DFT results

| crystal | symmetry | system | theory | remark | result | observed |
|---|---|---|---|---|---|---|
| Al₃PBi₂ | #123 | - | HISS | - | calculated band gap 0.00 eV | - |
| C₃₂H₃₄N₂O₂Se₂ | #2 | - | rVV10 | doubtful | electron effective mass 2.99 electron masses | - |
| MnFePd2 | I4/mmm | - | r2SCAN-L | not the ground state | volume 14.7 Å³ per atom | - |
| perovskite CdTiO₃ | #62 | +1.6% uniaxial strain along [001] | EV93 | - | median energy of the optical transitions 4.964 eV | - |
| thortveitite-type In₂Ge₂O₇ | - | +1.5% shear strain between [001] and [010] | hybrid DFT (HSE06) | - | electron effective mass 0.28 electron masses | - |
| Ag₈In₃Au intermetallic | #160 | - | DFT (PBEsol) | - | volume 19.0 Å³ per atom | - |
| CS₂ | #64 | at 2 GPa | rev-vdW-DF2 | - | calculated smallest direct gap 2.318 eV | - |
| palladium phosphide (PdP₂) | #205 | - | hybrid DFT (HSE06) | - | calculated band gap 0.36 eV | PdP2 (C2/c): band gap = 0.65 eV |